CuPt<sub>5</sub> in Cmmm by PET-OMat-S (machine-learned potential) -> heat of formation -0.09 eV atom⁻¹
(100)-oriented CuNa<sub>2</sub>CsS<sub>2</sub> surface in I4/mmm, 7.4 Å film by HSE06 (remark: doubtful: the cells may differ in a second way, such as a distortion that only some of them made, so their differences needn't come from the stated change) -> calculated minimum vertical band gap 2.425 eV
AlCa<sub>2</sub>O<sub>4</sub> in I4/mmm by r2SCAN -> a-axis lattice constant 3.686 Å, cell parameter along the c axis 11.79 Å
RuPS in P21/c, (100) surface, 16.0 Å film by r2SCAN -> CBM depth below vacuum 4.78 eV
Rh3In4 in R-3m, (0001) surface, 21.7 Å film by vdW-DF-cx -> electronic density of states near the Fermi level (within about 0.2 eV) 0.495 states/eV per atom
ordered InAs<sub>0.875</sub>Sb<sub>0.125</sub> in P-4m2, neutral antimony on the arsenic site (site 3 of 3), 32-atom cell by LDA -> calculated ε(lowest unoccupied) − ε(highest occupied) 0.000 eV
AlPtSr<sub>2</sub> in R3m, neutral strontium self-interstitial, 28-atom cell, from the pure elements by PET-OMat-S (machine-learned potential) -> energy of formation 1.75 eV
(001)-oriented InRuO<sub>4</sub> surface in P2/c, 10.4 Å film by r2SCAN (remark: not the ground state) -> magnetic moment 0.33 Bohr magnetons per atom
LiNa<sub>2</sub>PSe<sub>4</sub> in I-4 by PBEsol -> average volume per atom 24.1 A^3/atom
(11-20)-oriented ZnMgLi<sub>2</sub>N<sub>2</sub> surface in R3m, 6.9 Å film by r2SCAN -> CBM depth below vacuum 2.18 eV
Ba3Zn2P4 in C2/m by r2SCAN+D3(BJ)-ATM -> average volume per atom 25.5 A^3/atom
TaNb3W4 in Pmmm, Mo substituting for W (next to 8 Nb), 25% Mo by r2SCAN -> a-axis lattice constant 3.225 Å, b lattice parameter 4.560 Å, cell parameter along the c axis 9.121 Å, mean dopant–neighbour distance over the 8 closest atoms 2.791 Å, per-atom volume change ΔV/V<sub>0</sub> -0.188 %
(001)-oriented Mo<sub>2</sub>Nb<sub>2</sub>Zr surface in Cmcm, 7.0 Å film by HSE03 -> calculated band gap 0.00 eV
D03 Fe<sub>3</sub>Si, substitutional gold impurity at the silicon site, 1 in 8 by r2SCAN+rVV10 -> electronic density of states near the Fermi level (within about 0.4 eV) 0.766 states/eV per atom, spin polarization near the Fermi level -48.04 %, net magnetic moment of the simulation cell (spin only) 55.35 μ_B, largest local magnetic moment (spin contribution) 2.696 μ_B
Zn<sub>5</sub>Cu<sub>4</sub>Ba<sub>2</sub> in C2/m, substitutional platinum impurity at the copper site (next to 2 Cu and 4 Zn), 12.5% Pt by rev-vdW-DF2 -> electronic density of states near the Fermi level (within about 0.4 eV) 0.447 states/eV per atom
ZnPd<sub>7</sub>As<sub>2</sub>Te<sub>2</sub> in I4/mmm, substitutional bismuth impurity at the arsenic site, 1 in 4 by HSE12s -> electronic density of states near the Fermi level (within about 0.4 eV) 0.312 states/eV per atom
SrZnSi in P63/mmc, (11-20) surface, 8.5 Å film by PBEsol -> ionization energy 3.58 eV
Co<sub>2</sub>LaSiP in I4mm by optB88-vdW -> electronic density of states near the Fermi level (within about 0.4 eV) 0.716 states/eV per atom, spin polarization near the Fermi level 16.87 %, largest local magnetic moment (spin contribution) 0.554 μ_B
IrTaGe in Pnma by OFR2 -> electronic density of states near the Fermi level (within about 0.4 eV) 0.351 states/eV per atom
ordered HfS<sub>1.5</sub>Se<sub>0.5</sub> in P2<sub>1</sub>/m by rVV10 -> direction-averaged hole mass m<sub>h</sub> (harmonic mean) 0.412 m_e, modulus of rigidity (Hill average) 24.57 GPa, Hill Young's modulus E<sub>H</sub> 60.66 GPa, Poisson's ratio (Voigt–Reuss–Hill average) 0.234
MoNb<sub>4</sub>Ta<sub>4</sub>, (110) slab, about 14 Å thick (on the ordered crystal's own axes) by PBEsol -> electronic density of states near the Fermi level (within about 0.2 eV) 1.212 states/eV per atom
Cr2AgSe4 in I41/amd, Cd substituting for Ag, 1 in 4 by HSE06 -> net magnetic moment of the simulation cell (spin only) 21.79 μ_B, largest local magnetic moment (spin contribution) 3.146 μ_B
(10-10)-oriented GaCuU surface in P6<sub>3</sub>/mmc, 7.9 Å film by PBEsol -> surface energy σ 1.69 J/m^2
RbHS in P2<sub>1</sub>/m by r2SCAN+D3(BJ) -> average volume per atom 25.7 A^3/atom